When monoclinic AuAg2PdBa6 (space group P21/c) is calculated with DFT-r2SCAN, the mean Bader charge (Ba) is 1.04 e, the mean Bader charge (Pd) is -1.67 e, the mean Bader charge (Ag) is -1.50 e and the mean Bader charge (Au) is -1.54 e.

We ran r²SCAN+rVV10 on Ca(XeF2)4(AsF6)2 (space group P21) and found that its mean Bader charge (Ca) is 1.73 e, its mean Bader charge (As) is 3.26 e, its mean Bader charge (Xe) is 1.29 e and its mean Bader charge (F) is -0.67 e.

When monoclinic InGeF7 (space group P21) is calculated with DFT-r2SCAN, the mean Bader charge (In) is 2.31 e, the mean Bader charge (Ge) is 2.84 e and the mean Bader charge (F) is -0.73 e.

We ran DFT-r2SCAN on tetragonal In3Pd12Hf (space group P4/mmm) and found that its mean Bader charge (Hf) is 1.87 e, its mean Bader charge (Pd) is -0.36 e and its mean Bader charge (In) is 0.84 e.